Q: What does RPBE give for the (100) facet of BaRu4Sn6 [I-42m, No. 121]?
A: The E_surf is 0.93 J/m^2.

Task: estimate the r²SCAN result for the (112) facet of CuAu-ordered GaAlAs2 [P-4m2, No. 115].
Answer: E_surf 0.79 J/m^2

Task: estimate the r²SCAN result for the (021) facet of AuV47N24 [Cm, No. 8].
Answer: E_surf 2.70 J/m^2

Task: estimate the r2SCAN+D4 result for the (10-1) facet of Pr3P2 [C2/m, No. 12].
Answer: E_surf 0.79 J/m^2

Task: estimate the r²SCAN result for the (105) facet of Sm5Zn4In [P4/mmm, No. 123].
Answer: E_surf 1.02 J/m^2

Q: What does r²SCAN give for the (201) facet of Zr2Ni2In [P4/mbm, No. 127] (no spin)?
A: The E_surf is 1.70 J/m^2.

Q: What does r²SCAN give for the (201) facet of TmLuOs [Pnma, No. 62] (remark: perhaps lowered by a distortion)?
A: The E_surf is 1.27 J/m^2.

Task: estimate the r²SCAN result for the (021) facet of ZrRhZn [Cmcm, No. 63].
Answer: E_surf 1.79 J/m^2

Task: estimate the r²SCAN result for the (221) surface of Ga5Ge [Cmmm].
Answer: E_surf 0.32 J/m^2

Q: What does r2SCAN+rVV10 give for the (131) facet of Y6GaSe5 [C2/m, No. 12]?
A: The E_surf is 0.82 J/m^2.

Q: What does r²SCAN give for the (114) facet of D023 hafnium trialuminide?
A: The E_surf is 1.49 J/m^2.

Task: estimate the r2SCAN+rVV10 result for the (0001) surface of FeNb4Se8 [P63/mmc].
Answer: E_surf 0.59 J/m^2

Q: What does r²SCAN give for the (112) facet of Sr3Pd4As4 [Pmmm, No. 47]?
A: The E_surf is 0.78 J/m^2.

Task: estimate the r²SCAN result for the (100) surface of TaSbO4 [P-1].
Answer: E_surf 0.74 J/m^2

Task: estimate the r²SCAN result for the (10-2) facet of Ag5Au4Zn2 [P2/m, No. 10].
Answer: E_surf 0.91 J/m^2

Task: estimate the r2SCAN+rVV10 result for the (210) facet of AcTiO3 [Pm-3m, No. 221].
Answer: E_surf 1.54 J/m^2